Simulation summary

formula, symmetry, theory, result
KAgZrTe3, "P21/m, monoclinic", r²SCAN, V/N 31.6 Å3/atom
CsCuZrSe3, "Cmcm, orthorhombic", DD-r2SCANH with spin-orbit coupling, calculated energy band gap 1.13 eV